DFT results

Formula, Case, Method, Remark, 2D density of Zr(film)···Ni(electrode) close contacts [per nm²], d_min(Zr_film–Ni_electrode) [Å], Mean interfacial bond length between film Zr and electrode Ni [Å]
short-circuited NiAl(110)/ZrO₂(001)/NiAl(110) capacitor with a ferroelectric Pca2_1 film, "8 cation planes thick, CsCl-type NiAl strained to fit the film, abrupt single-domain model, polarization counted from cubic fluorite, at the interface that the polarization points away from", r2SCAN+rVV10, not checked against measurements; the electrode is strained by up to 7.8%; an electrode reconstructed, 1.3, 3.34, 3.34